DFT results

Formula & Symmetry & System & Functional & Remark & Result \\
\hline
ScMoB₂(0 1 0) surface & Amm2, #38 & 4.9 Å slab & r2SCAN meta-GGA & - & mean nearest-neighbor separation 2.041 Å; film thickness (nucleus to nucleus) 3.623 Å; minimum distance between any two atoms 1.699 Å \\
Y₃Bi₂S(101̄0) surface & P3̄m1, #164 & 14.6 Å slab & HSE06 hybrid DFT & doubtful & density of states within about 0.2 eV of the Fermi energy 0.331 states/eV per atom \\
MnFe5PdNi3 & P4mm & Al substituting for Ni (site 2 of 3), 6.67% Al & SOGGA & - & density of states within about 0.4 eV of the Fermi energy 0.976 states/eV per atom; near-E_F spin polarization -32.13 %; net μ_spin per cell 93.23 μ_B; largest local magnetic moment (spin contribution) 3.011 μ_B \\
La₂AgSi & P2₁/m, #11 & - & r2SCAN meta-GGA & - & E_form -0.50 eV per atom \\
Hf₂TaC₂N & P3m1, #156 & - & MACE-MPA-0 (machine-learned potential) & - & single-crystal elastic constant C44 170.5 GPa; Poisson's ratio (Hill) 0.257; v_L (polycrystal) 6.274 km/s; transverse wave speed c_T in a polycrystalline solid 3.589 km/s; Θ_D (elastic) 521.4 K \\
Ca2MgPt7P3 & I-4m2 & neutral Pt vacancy (site 2 of 4), 26-atom cell & GGA-PBEsol & - & density of states within about 0.4 eV of the Fermi energy 0.347 states/eV per atom \\
TaW5Mo & Fmm2 & - & r2SCAN+SOC & - & density of states within about 0.4 eV of the Fermi energy 0.405 states/eV per atom \\
NbVSb4 & Cm & - & HSE06 hybrid DFT & - & density of states within about 0.2 eV of the Fermi energy 0.116 states/eV per atom \\
CoPdNi2 & P-6m2 & (11-20) surface, 7.7 Å film & HSE06 hybrid DFT & doubtful: it includes the strain energy of another functional's geometry & E_surf 0.92 J/m2 \\
Sc₄ZrN₄(1 0 0) surface & I4/m, #87 & 10.7 Å slab & r2SCAN meta-GGA & - & mean nearest-neighbor separation 2.135 Å; film thickness (nucleus to nucleus) 9.882 Å; minimum distance between any two atoms 2.001 Å \\
MgNi4As2 & P42/mnm & neutral Mg-on-Ni antisite, 28-atom cell, from the pure elements & HSE06 hybrid DFT & doubtful: it includes the strain energy of another functional's geometry & formation energy E_f 0.09 eV \\
SrLaAu₃ & Cmcm, #63 & - & PET-MAD-S 1.6 (machine-learned potential) & without LO-TO splitting & maximum zone-center phonon frequency (no LO-TO splitting) 136 cm⁻¹ \\
YPdAuIn & F-43m & - & GGA-PBEsol & - & density of states within about 0.4 eV of the Fermi energy 0.489 states/eV per atom \\
V3Mo5N8 & P2/m & neutral N vacancy (site 2 of 4), 32-atom cell & r2SCAN meta-GGA & - & density of states within about 0.4 eV of the Fermi energy 0.384 states/eV per atom \\
Fe₈Ni & I4/mmm, #139 & - & GGA-PBEsol & - & single-crystal elastic constant C13 154.5 GPa; single-crystal elastic constant C33 248.4 GPa; single-crystal elastic constant C44 115.3 GPa; largest local magnetic moment (spin contribution) 2.473 μ_B; Poisson's ratio (Hill) 0.304; v_L (polycrystal) 5.922 km/s \\
Sc₃AlO & Pm3̄m, #221 & - & GGA-PBEsol & - & density of states within about 0.4 eV of the Fermi energy 0.640 states/eV per atom \\